| Compound | Space group | Case | Theory | K0 [GPa] |
|---|---|---|---|---|
| magnesium metaphosphate | P-31m | on the lattice of MgAs2O6 | hybrid DFT (HSE06) | 95 |